- C14 W<sub>2</sub>Ni<sub>3</sub>Si: r²SCAN volume 12.0 Å³/atom